Simulation summary

The (11-20) face of AsLa2Sb in P63/mmc (6.6 Å thick layer) was studied in DFT-r2SCAN, where its calculated smallest direct gap equals 0.305 eV. The (100) surface of Rb2CuAuCl6 in I4/mmm (14.0 Å film) was studied in DFT (LDA), where its calculated smallest direct gap equals 0.953 eV. The (10-10) face of Pb5S4Se2Sn in P-3m1 (10.9 Å thick layer) was studied in DFT-r2SCAN, where its calculated smallest direct gap equals 0.953 eV. Within HISS, the (11-20) face of calcium hafnate in R-3 (5.5 Å thick layer) is found to have a calculated smallest direct gap of 5.839 eV. Within vdW-DF-cx, the (100) face of Ga2In2S3Se3 in C2 (19.0 Å thick layer) is found to have a calculated smallest direct gap of 0.359 eV. Within DFT (LDA), a 2D slab of F8Ge2Zr in C2/m (3-layer slab) is found to have a calculated smallest direct gap of 4.410 eV. The (11-20) face of Al3As2InP2 in R3m (10.0 Å thick layer) was studied in vdW-DF3-opt1, where its calculated smallest direct gap equals 1.283 eV. The (010) face of CaBi2O4 (calcium bismuth oxide) in Fdd2 (6.0 Å thick layer) was studied in DFT-PBEsol, where its calculated smallest direct gap equals 2.497 eV. Within DFT-r2SCAN, the (100) face of HfZrSn2S8 (hafnium zirconium tin sulfide) in I-4m2 (4.2 Å thick layer) is found to have a calculated smallest direct gap of 1.816 eV. A 2D slab of AtBrMg in C2/m (1L) was studied in r2SCAN+D3(BJ), where its calculated smallest direct gap equals 3.751 eV. TiPtO4 in I41md was studied in DFT-r2SCAN, where its calculated smallest direct gap equals 1.061 eV. The (110) face of LaAgInGa intermetallic in F-43m (5.0 Å thick layer) was studied in r2SCAN+rVV10 (remark: doubtful: the gap is so narrow that the bands may be crossed or inverted), where its calculated smallest direct gap equals 0.100 eV. The (110) face of half-Heusler GeNiTi in F-43m (11.9 Å thick layer) was studied in DFT-HSE06, where its calculated smallest direct gap equals 0.571 eV. A 2D slab of uranyl fluoride in R-3m (3-layer slab) was studied in TASK, where its calculated smallest direct gap equals 2.932 eV. The (100) surface of LaAuO3 in P21/m (11.4 Å film) was studied in DFT-HSE06, where its calculated smallest direct gap equals 3.336 eV. Within HSEsol, a thin (0001)-oriented layer of germanium nitride (≈8 Å thick, N → As substitution at the outermost N sites) is found to have a calculated smallest direct gap of 2.083 eV.